We ran r2SCAN meta-GGA on Rb3OCl (space group Pnma) and found that its density is 3.45 g cm⁻³, its E_hull (compound itself excluded from the hull) is -5 meV atom⁻¹ and its E_coh per atom is 2.81 eV/atom.